* monoclinic Ga2O3, Pd-for-Ga substitution, charge -1, spin 1, on the Ga site with 6 O at a mean 2.00 Å, about Cs symmetry, nucleus: Pd with 6 O at 2.12 to 2.24 Å, part of the defect and with the most spin: HSE06 (remark: transition-metal guests' couplings missed their lab check; the orbital term is left out, and may be large) smallest principal ¹⁰⁵Pd hyperfine interaction constant by absolute value 95.5 MHz, middle principal ¹⁰⁵Pd hyperfine interaction constant by absolute value 101 MHz, largest-magnitude principal value of the ¹⁰⁵Pd hyperfine tensor 109 MHz, core-polarization contribution to the ¹⁰⁵Pd Fermi-contact hyperfine term 26.1 MHz